Calculated properties

CuIrMnTi in P42/mmc, tetragonal / r2SCAN+rVV10 (remark: doubtful) / magnetic moment per atom: 0.72 Bohr magnetons per atom
Al3Np in Pm-3m, cubic / DFT-LDA (remark: not the ground state) / N(E) within ~0.2 eV of EF: 1.853 states/eV per atom / average band velocity magnitude at EF: 1.179 10⁵ m/s / spin polarization near EF: 76.13 % / maximum spin magnetic moment on a single atom: 3.303 μB; vs lab value: ordered moment 1.2 μB (AuCu3 type, for Np, neutron diffraction or Mössbauer)
Fe2BeSi in P4/mmm, tetragonal / DFT-LDA / N(E) within ~0.2 eV of EF: 1.012 states/eV per atom / average band velocity magnitude at EF: 3.088 10⁵ m/s / spin polarization near EF: -23.72 % / maximum spin magnetic moment on a single atom: 0.422 μB
W2N3Cl3 in Pm, monoclinic / HSE06 hybrid DFT (remark: doubtful) / me*: 1.31 m₀
Ga4NiPt2Y in R-3m, rhombohedral / r2SCAN meta-GGA / mean atomic volume: 16.4 Å³ per atom
Ta4Mn in I4/m / PET-OMat-S (machine-learned potential) / single-crystal elastic constant C44: 57.08 GPa / ν_VRH: 0.367 / polycrystalline P-wave velocity: 4.230 km s⁻¹ / S-wave velocity of the polycrystalline material: 1.938 km s⁻¹ / Debye temperature from elastic wave velocities: 253.8 K
CoGdGe3 in Pmn21, orthorhombic / PET-OMat-S (machine-learned potential) / Debye temperature from elastic wave velocities: 314.9 K
ZnIrCa2C in P4/mmm, tetragonal, at 20 GPa / MGGAC / N(E) within ~0.2 eV of EF: 0.418 states/eV per atom
η-Sn4Au in Ccce, orthorhombic, +3.6% shear strain between [001] and [100] / revTPSS / calculated energy band gap: 0.00 eV
InAu6Sr2 in Fm-3m, cubic, at 2 GPa / GGA-PBEsol / N(E) within ~0.2 eV of EF: 0.253 states/eV per atom
HfTiAu2 in C2/m, +3.6% uniaxial strain along [100], other dimensions held / GGA-PBEsol (remark: doubtful: it relaxed to a cell whose proportions differ from the given one's by over 8%) / magnetic moment per atom: 0.31 Bohr magnetons per atom
alpha-rhombohedral boron, +1.6% uniaxial strain along [11-20], other dimensions held / r2SCAN meta-GGA / calculated Eg (direct): 2.208 eV; vs lab value: B (amorphous): smallest direct gap 2.08 eV (298 K, onset of direct absorption, tentative assignment, 0.37 um film, optical absorption)